Calculated properties

Compound	Symmetry	Case	Theory	Remark	Result
MoTaO$_{5}$	C2/c, monoclinic	-	r²SCAN+U	has imaginary modes; without LO-TO splitting	highest zone-center phonon frequency 931 cm⁻¹
UCu$_{2}$Sr$_{2}$S$_{5}$	C2/m, monoclinic	-	r²SCAN and HSE06	-	static dielectric constant 14.2
Cr$_{2}$MnSe$_{3}$S	Cm, monoclinic	300 K	r²SCAN	-	lattice thermal conductivity (a) 2.8 W/(m K); lattice thermal conductivity (b) 6.3 W/(m K); lattice thermal conductivity (c) 3.8 W/(m K)
Ca$_{4}$GeS$_{5}$	I4, tetragonal	-	HSE06	-	electronic permittivity 5.47; refractive index 2.34; birefringence 0.012; reflectance below the gap 0.161; electronic polarisability 32.6 Å³ per formula unit